Calculated properties

With HSE06 hybrid DFT, we obtain for Co2Gd2Si3Ge3 (C2) a density of states within about 0.4 eV of the Fermi energy of 0.241 states/eV per atom, a spin polarization around the Fermi energy of 1.14 %, a maximum atom-resolved spin moment of 7.085 Bohr magnetons and an energy of mixing ΔE_mix (reference states: GdCoSi3 and GdCoGe3, both in space group I4mm) of 22.01 meV/atom.
With EAM (force field), we obtain for TiAl2 (Cmmm) (+6.75% shear strain between [100] and [001]) a frequency of the lowest Γ-point optical mode (negative values denote imaginary frequencies) of 197.0 cm^-1.
Calculations on Zr3O (R-3c) (on the lattice of Zr3N) with rSCAN yield a calculated band gap Eg of 0.00 eV.
Calculations on ordered Ga0.8Al0.2N (R3m) with HSE06 hybrid DFT yield a calculated band gap Eg of 3.37 eV. Experimentally, Ga0.8Al0.2N (alloy, P63mc) has an optical gap of 3.88 eV (film, n-type, on sapphire, from transmission cut-off near 320 nm, nominal composition, optical transmission).
With r²SCAN+rVV10, we obtain for SnB2ZrS3O3 (P1) (on the lattice of PbB2ZrS3O3) a calculated band gap Eg of 2.18 eV.
Calculations on ZnCuPd (I4mm) (on the lattice of PdAuZn) with DFT (PBEsol) (remark: without LO-TO splitting) yield a highest phonon wavenumber at q = 0 (without LO–TO splitting) of 152 cm^-1.
Calculations on Li2RbSb (Fm-3m) with DFT (PBEsol) yield an average electron effective mass of 0.43 m_e.
Calculations on InNbO4 (Cmcm) with PBE0 yield a calculated band gap Eg of 5.64 eV.
With PET-OMat-S (machine-learned potential), we obtain for Al2Ni3Ti (P4/mmm) (remark: without LO-TO splitting) a highest phonon wavenumber at q = 0 (without LO–TO splitting) of 318 cm^-1.
Calculations on AlTi2YC (P4/mmm) with PET-OMAD-S (machine-learned potential) yield a volume per atom of 16.8 A^3/atom.
With DD-r²SCANH, we obtain for Zn2Cd2S3Se (R3m) a calculated direct gap Eg,dir of 2.674 eV.
With r2SCAN meta-GGA, we obtain for MgLuAlO4 (Imma) (-1% uniaxial strain along [010]) a calculated band gap Eg of 3.72 eV.
Calculations on AuBaH3 (R3m) with DFT (PBEsol) yield a calculated direct gap Eg,dir of 2.389 eV.
Calculations on Li6OTe2 (Fm-3m) with GW (G0W0 from HSE06) yield a calculated direct gap Eg,dir of 2.594 eV.
With SCAN, we obtain for PbCs2Cl5Br (I4mm) an E_f of -1.56 eV/atom.
With optB88-vdW, we obtain for TiZrBa2N4 (I-4) (remark: without LO-TO splitting) a highest phonon wavenumber at q = 0 (without LO–TO splitting) of 801 cm^-1.